Sr3BaO4 (Pm-3m), As_O (next to 6 Sr), site fraction 1/16
functional: r²SCAN+D4
total spin magnetic moment of the cell: 1 μ_B

K2HfTaO6 (Fm-3m, #225), Rb on the K site, 1/8 substitution
functional: DFT-LDA
remark: doubtful: it includes the strain energy of another functional's geometry
substitution energy E_sub: 0.26 eV

CaSr2BN3 (P4/mmm)
functional: rev-vdW-DF2
m_e*: 0.31 m₀

Au3Co2Hf3 (P-62m)
functional: DFT (PBEsol)
second-order elastic constant C33: 227.3 GPa
second-order elastic constant C44: 71.21 GPa
Poisson's ratio (Voigt–Reuss–Hill average): 0.316
polycrystalline P-wave velocity: 4.158 km/s
polycrystalline shear wave velocity: 2.159 km/s
Debye temperature (elastic): 282.7 K

NiPt2Co3Si3 (P3m1)
functional: SevenNet-0 (machine-learned potential)
second-order elastic constant C44: 40.96 GPa
Poisson's ratio (Voigt–Reuss–Hill average): 0.393
polycrystalline P-wave velocity: 4.973 km/s
polycrystalline shear wave velocity: 2.085 km/s
Debye temperature (elastic): 294.7 K

Ir4Ni (R-3m), (0001) surface, 10.7 Å film
functional: DFT-LDA
vacuum work function: 5.75 eV

AlCa3Na3P4 (P63mc), neutral P_Al, 44 atoms/cell
functional: hybrid DFT (HSE06)
calculated widest band gap in the vicinity of the Fermi level: 0.621 eV
calculated electronic gap between occupied and empty levels: 0.435 eV

TaPt8 (I4/mmm), (001) surface, 3.9 Å film
functional: HISS
remark: doubtful: it includes the strain energy of another functional's geometry
surface energy σ: 2.30 J m-2

In3AgAu6 (P21/m)
functional: TM
electronic density of states near the Fermi level (within about 0.4 eV): 0.301 states/eV per atom

InIr2Zr(100) surface (I4/mmm), film 6.4 angstroms in thickness
functional: vdW-DF-C09
electronic density of states near the Fermi level (within about 0.2 eV): 0.853 states/eV per atom

CrMoNb6 (I4/mmm), Cu_Cr, site fraction 1/4
functional: r²SCAN+rVV10
electronic density of states near the Fermi level (within about 0.4 eV): 0.995 states/eV per atom

VMo2ZrS8 (Pmm2), As_S (next to 2 Mo and 1 V), site fraction 1/16
functional: optB88-vdW
remark: doubtful: it includes the strain energy of another functional's geometry
substitution energy E_sub: 1.94 eV

BaI2O6 (C2/c)
functional: DFT (PBEsol)
calculated lowest direct bandgap: 3.492 eV

V3Se4(110) surface (C2/m), film 16.0 angstroms in thickness
functional: PET-OMat-S (machine-learned potential)
remark: not the ground state
surface energy σ: 0.66 J m-2

NbZr5C6 (C2/m), neutral Vac_C (site 2 of 2), 36-atom supercell, referenced to the pure elements
functional: PET-OMat-S (machine-learned potential)
formation energy E_f: 1.05 eV

Mn3Zn2Ga2 (C2/m), neutral He interstitial, 28-atom cell, from the pure elements
functional: DFT (PBEsol)
formation energy E_f: 3.51 eV

InAl3N4 (Amm2)
functional: hybrid DFT (HSE06)
atomic volume: 12.0 Å^3/atom

BeMg3C2 (Pn-3m)
functional: DFT (PBEsol)
atomic volume: 11.7 Å^3/atom

YAgAl4Ge2 (R-3m)
functional: HISS
calculated energy gap: 0.00 eV

Ta2Hf3Ge3 (P63/mcm)
functional: DFT (r2SCAN)
electronic density of states near the Fermi level (within about 0.4 eV): 0.504 states/eV per atom

Sn2NiFeV2 (I-42d)
functional: MACE-MPA-0 (machine-learned potential)
ΔH_f: -0.03 eV atom⁻¹

scandium dioxide(010) surface (C2/m), film 8.4 angstroms in thickness
functional: MACE-MPA-0 (machine-learned potential)
surface energy σ: 1.25 J m-2

Zn4Ag2Ba3(110) surface (C2/m), film 8.6 angstroms in thickness
functional: DFT (r2SCAN)
surface energy σ: 0.65 J m-2

PtY5S4 (I4/mmm)
functional: SevenNet-l3i5 (machine-learned potential)
G_H: 29.33 GPa
modulus of elasticity (Hill average): 79.40 GPa
second-order elastic constant C11: 129.9 GPa
second-order elastic constant C12: 104.8 GPa
second-order elastic constant C13: 41.66 GPa
second-order elastic constant C33: 178.6 GPa

Mg3RhAg2, (101) film, about 9 Å thick (on the ordered crystal's own axes), with Au for the outermost Ag
functional: HSE12s+SOC
vacuum work function: 3.98 eV

ZrFe3B2 (P6/mmm)
functional: DFT (r2SCAN)
electronic density of states near the Fermi level (within about 0.4 eV): 0.631 states/eV per atom
near-E_F spin polarization: -46.70 %
largest local magnetic moment (spin contribution): 1.373 μ_B

Zn2Co2Cr (I4/mmm), neutral H_i, 25-atom supercell, referenced to the pure elements
functional: vdW-DF-cx
remark: doubtful: it includes the strain energy of another functional's geometry
formation energy E_f: 0.06 eV

Pt2Mo3W3 (P4mm), Ga_Pt (next to 4 Mo and 8 W), site fraction 1/8
functional: hybrid DFT (HSE06)
electronic density of states near the Fermi level (within about 0.4 eV): 0.579 states/eV per atom

Cu2ZnGeS2Se2 (Fmm2), neutral Ge vacancy, 32-atom cell, from the pure elements
functional: DFT (PBEsol)
formation energy E_f: 2.52 eV

Sc2ZrAl5 (I4/mmm), (100) surface, 8.2 Å film
functional: DFT (PBEsol)
surface energy σ: 1.49 J m-2

InLuO3(001) surface (Pnma), film 10.8 angstroms in thickness
functional: r²SCAN+D4
ionization potential: 6.03 eV

Sn4In2NiSc2(100) surface (Cmmm), film 8.5 angstroms in thickness
functional: hybrid DFT (HSE06)
electronic density of states near the Fermi level (within about 0.2 eV): 0.504 states/eV per atom